DFT results

amorphous Si2N2O substrate exposing 1.7 NH2, 3.4 OH and 3.4 NH sites per square nanometer, reaction N-H* + AsH3 → N-AsH2* + H2, 1.18 nm² surface unit cell
functional: optB88-vdW//r2SCAN+rVV10
remark: not checked against measurements; its edge-sharing tetrahedra may be unusually reactive; one patch of a glass that a learned potential made; the slab has a lower form
reaction energy (from the separated reactants to the adsorbed products): 0.28 eV
reaction energy (from the separated reactants to the separated products): 0.30 eV
desorption energy of the gaseous product: 0.02 eV

low-density amorphous InGaZnO4 (4.75 g/cm³), 24 In atoms, no defects, quench #4
functional: LAK on r2SCAN geometries
remark: such values missed their lab check, which had only other elements; a learned potential made the glass
mean size of the quadrupole coupling C_Q of ¹¹⁵In (over all): 227 MHz
mean size of the quadrupole coupling C_Q of ¹¹⁵In (over the 4 bonded to 4 O): 253 MHz
mean size of the quadrupole coupling C_Q of ¹¹⁵In (over the 19 bonded to 5 O): 226 MHz

interstitial Pb in amorphous InGaZnO4, midgap Fermi level
functional: r2SCAN+rVV10 on r2SCAN geometries
remark: not checked against measurements; a learned potential made the glass
most stable charge state: 2 e

clean (0001) facet of Ru, reaction [CH3S]* + HfCp(NMe2)3 → NMe2* + [CH3S]Hf(C5H5)(NMe2)2 (HfCp(NMe2)3 = (cyclopentadienyl)tris(dimethylamido)hafnium) at a full inhibitor layer of methanethiol (bound by MeSH → CH3S* + ½ H2; 6.3 per nm²), less one molecule per cell,, 1.57 nm² surface unit cell
functional: r2SCAN+rVV10
remark: not checked against measurements; an unconfirmed saddle
transition-state energy (relative to the separated reactants): 1.39 eV
activation barrier (from the adsorbed state): 2.17 eV

α-quartz silicon dioxide [P3221, #154], arsenic–vacancy complex (As_Si–V_O), μ_tot(q = +1) = 0 μB, μ_tot(q = 0) = 1 μB, q = +1 in a metastable atomic configuration
functional: DFT-r2SCAN
remark: such values missed their lab check
emission width at 0 K (electron capture at charge +1): 0.57 eV
emission width at 0 K (hole capture at charge 0): 0.57 eV

fully passivated Si(100)-2×1 with one NH2 on each dimer atom along one side of the row and one H on each along the other, band of the bend of SiH bonded to three Si (4 modes per cell) at the reacting site before the step N-H* + MoO2Cl2 → N-MoO2Cl* + HCl, 1.2 nm² supercell
functional: DFT-PBEsol
remark: not checked against measurements
infrared intensity (per cell, field normal to the surface): 0.6 km/mol

cadmium telluride (CdTe) [F-43m, #216], slip by 1/2[1-10] on (110)
functional: LDA on r2SCAN geometries
remark: not checked against measurements
unstable stacking fault energy (relaxed only along the normal): 591 mJ/m²

β-silicon nitride [P63/m, #176], carbon–hafnium complex (C_Si–Hf_Si), charge -3, C1 symmetry, atom: the defect's C, with 2 N and 1 Si as neighbours
functional: DFT-r2SCAN
remark: the defect has a further local mode, which wasn't calculated
single-atom (Einstein) wavenumber (stiffest axis, with all other atoms held): 1044 cm-1
single-atom (Einstein) wavenumber (middle axis, with all other atoms held): 944 cm-1
single-atom (Einstein) wavenumber (softest axis, with all other atoms held): 449 cm-1